[r²SCAN] NaSeO3 in P2_1/m: formation enthalpy = -1.2 eV atom⁻¹
[r2SCAN+U] Cs9Cr5O12Cl12 in I4/m: formation enthalpy = -1.8 eV atom⁻¹
[HSE06] RbDyS2 in R-3m (remark: 4f levels left out): calculated minimum vertical gap between the valence and conduction bands = 3.83 eV
[PBE0] KSnF3 in R3c: calculated E_gap = 5.8 eV
[r2SCAN+rVV10] YAg2BiSe4 in Cmm2: formation enthalpy = -0.8 eV atom⁻¹
[r2SCAN+D4] Pt2C2O2Cl3 in P1, treated as non-magnetic: calculated minimum vertical gap between the valence and conduction bands = 1.79 eV
[PBEsol+DMFT at 600 K] Na3CrO4 in I-42m, double counting: following, kelvin: 600: magnetic-ion contribution to the states at the poorer edge of that gap = 0.0 %
[HSE06] ZnTaO2N in Cc: calculated E_gap = 3.9 eV